{"formula": "reaction MoCp(CO)2(NO)* → Mo(CO)2(NO)* + (Cp)* on Mo(321) precovered with 10.8 O per nm²", "case": "1.67 nm² cell", "xc": "optB88-vdW//rev-vdW-DF2", "remark": "the same calculation in rev-vdW-DF2 missed its lab check on clean surfaces' barriers; the surface itself rearranges; the layer rearranges into a higher form than its reference, and a lower one may exist; only an estimate, as no saddle converged", "forward activation barrier from the adsorbed reactant [eV]": 2.55, "ETS relative to the gas-phase reactant [eV]": -0.45}
{"formula": "CH3CHCH(ads) → CH3CCH(ads) + H(ads) on the Rh(100) surface", "xc": "RPBE//rev-vdW-DF2", "forward activation barrier from the adsorbed reactant [eV]": 0.10}
{"formula": "reaction CH3OH* → CH3* + OH* on Ru(0001) precovered with 5.9 CH3 per nm²", "case": "1.02 nm² cell", "xc": "optB88-vdW//rev-vdW-DF2", "remark": "the same calculation in rev-vdW-DF2 missed its lab check on clean surfaces' barriers", "forward activation barrier from the adsorbed reactant [eV]": 1.47, "reverse reaction barrier with respect to separately adsorbed products [eV]": 2.21, "ETS relative to the gas-phase reactant [eV]": 0.84, "ΔETS relative to the clean surface (gas-phase reference for both) [eV]": -0.04}
{"formula": "CH2CHCH2(ads) → CH2CHCH(ads) + H(ads) on the Ir(100) surface", "xc": "optB88-vdW//rev-vdW-DF2", "remark": "the same calculation in rev-vdW-DF2 missed its lab check", "forward activation barrier from the adsorbed reactant [eV]": 0.39}
{"formula": "Al(CH3)2Cl2(ads) → Al(CH3)Cl2(ads) + CH3(ads) on η2-phase CuAl(001), Al/Cu-terminated, Miller indices referred to axes b < c < a", "xc": "rev-vdW-DF2", "remark": "this method missed its lab check", "forward activation barrier from the adsorbed reactant [eV]": 0.39}
{"formula": "dissociation of adsorbed AlHI2 into AlHI* and I* on Al-terminated ZrAl3(110) (D0₂₃ structure)", "xc": "optB88-vdW//rev-vdW-DF2", "remark": "the same calculation in rev-vdW-DF2 missed its lab check", "forward activation barrier from the adsorbed reactant [eV]": 0.15, "ETS relative to the gas-phase reactant [eV]": -2.36}
{"formula": "HN(CH3)2(ads) → N(CH3)2(ads) + H(ads) on NiSi(010) (Ni/Si termination, b < a < c)", "xc": "RPBE//rev-vdW-DF2", "forward activation barrier from the adsorbed reactant [eV]": 0.69, "ETS relative to the gas-phase reactant [eV]": 0.14}
{"formula": "the reaction Co(CH3N(CH2)CH2CH2N(CH3)CH3)* → Co* + CH3N(CH2)CH2CH2N(CH3)CH3* on Co/Si-terminated CoSi2(110)", "xc": "RPBE//rev-vdW-DF2", "remark": "an earlier saddle may be higher", "forward activation barrier from the adsorbed reactant [eV]": 0.35}
{"formula": "Si2H6* → SiH3SiH2* + H* on tetragonal MoSi2(112), Si-terminated, 2.4 (CH3)3CN nm⁻² precoverage", "case": "1.65 nm² cell", "xc": "optB88-vdW//rev-vdW-DF2", "remark": "the same calculation in rev-vdW-DF2 missed its lab check on clean surfaces' barriers", "forward activation barrier from the adsorbed reactant [eV]": 0.84, "reverse reaction barrier with respect to separately adsorbed products [eV]": 1.62, "ETS relative to the gas-phase reactant [eV]": 0.38}
{"formula": "the reaction Si3H8* → SiH3SiH2SiH2* + H* on Si-terminated C54-TiSi2(111) precovered with 10.3 CH3 per nm²", "case": "1.36 nm² cell", "xc": "RPBE//rev-vdW-DF2", "remark": "the surface itself rearranges; it may split as it lands; the layer has a lower arrangement that the search missed; the layer rearranges into a lower form than its reference; may include a further rebuilding of the surface; the barrier may be too low, as DFT didn't follow the whole path; the reactant is unbound in this method, so this means little", "forward activation barrier from the adsorbed reactant [eV]": 2.13}
{"formula": "surface reaction CCHCHCHC* → CHCHC* + CHC* on θ-phase CuAl2(101) (Al/Cu termination)", "xc": "RPBE//rev-vdW-DF2", "remark": "the barrier may be too low, as DFT didn't follow the whole path", "forward activation barrier from the adsorbed reactant [eV]": 1.21}
{"formula": "the reaction ScCp2Cl* → ScCpCl* + (Cp)* on Al/Sc-terminated Al3Sc(111) precovered with 10.3 H per nm²", "case": "2.03 nm² cell", "xc": "optB88-vdW//rev-vdW-DF2", "remark": "the same calculation in rev-vdW-DF2 missed its lab check on clean surfaces' barriers; DFT didn't follow the whole path", "forward activation barrier from the adsorbed reactant [eV]": 1.00}
{"formula": "the reaction cyclo[CCHCHCHCH]* → cyclo[CCCHCHCH]* + H* on Hf/N-terminated HfN(100)", "xc": "RPBE//rev-vdW-DF2", "forward activation barrier from the adsorbed reactant [eV]": 1.70}
{"formula": "the reaction Ni(CH2CHCH2)(Cp)* → Ni(cyclo[CCHCHCHCH])(CH2CHCH2)* + H* on Ni-terminated δ-Ni2Si(100) (axes b < a < c) precovered with 2.9 N(CH3)2 per nm²", "case": "1.05 nm² cell", "xc": "r²SCAN+rVV10//rev-vdW-DF2", "remark": "the same calculation in rev-vdW-DF2 missed its lab check on clean surfaces' barriers; the layer rearranges into a higher form than its reference, and a lower one may exist; an adsorbate's ring lies on the surface, and has nearly left its metal", "forward activation barrier from the adsorbed reactant [eV]": 0.88}
{"formula": "conversion of the adsorbed aluminum complex Al(acac)(CH3)2 to Al(CH3)2* and acac* on RuAl(110) terminated by a plane of aluminum and ruthenium atoms", "case": "acac: acetylacetonate", "xc": "RPBE//rev-vdW-DF2", "forward activation barrier from the adsorbed reactant [eV]": 1.14, "ETS relative to the gas-phase reactant [eV]": 1.19}
{"formula": "surface step H2* → 2 H* over Al-terminated Al3Ta(110) carrying 8.6 Cl per nm²", "case": "1.4 nm² cell", "xc": "optB88-vdW//rev-vdW-DF2", "remark": "the same calculation in rev-vdW-DF2 missed its lab check on clean surfaces' barriers; the surface itself rearranges; the layer has a lower arrangement that the search missed; may include a further rebuilding of the surface; the saddle is mainly another motion than the bond's breaking", "forward activation barrier from the adsorbed reactant [eV]": 0.83}
{"formula": "reaction cyclo[CH2CH2CHCHCH]* → CpH* + H* on Si-terminated ZrSi2(021) (axes c < a < b)", "xc": "r²SCAN+rVV10//rev-vdW-DF2", "remark": "the same calculation in rev-vdW-DF2 missed its lab check", "forward activation barrier from the adsorbed reactant [eV]": 1.18}
{"formula": "decomposition of adsorbed CH3OH to adsorbed CH3 and adsorbed OH on Si/Ti-terminated Ti5Si3(0001)", "xc": "rev-vdW-DF2", "remark": "this method missed its lab check; the program warned about an electronic state", "forward activation barrier from the adsorbed reactant [eV]": 0.70, "ETS relative to the gas-phase reactant [eV]": -0.38}